N₂O* dissociation to NO* and N* on the Mo(110) surface at a Cp precoverage of 2.3 nm⁻², 1.75 nm² surface supercell
functional: rev-vdW-DF2
remark: this method missed its lab check on clean surfaces' barriers; an adsorbed state may be short-lived; it may split as it lands
ETS − EIS, with the adsorbed reactant as initial state: 0.45 eV

ZnO (zinc oxide), complex of an Ag-for-Zn substitution and a vacant O site, charge +2, spin 1/2, about Cs symmetry, nucleus: Zn with 4 O at 1.96 to 2.01 Å, 3.28 Å from the atom with the most spin, mean of 2 alike
functional: DD-PBE0 on HSE06 geometries
quadrupole coupling constant of ⁶⁷Zn: 7.08 MHz
spin density integrated over the atom's Voronoi cell: 0.001 electrons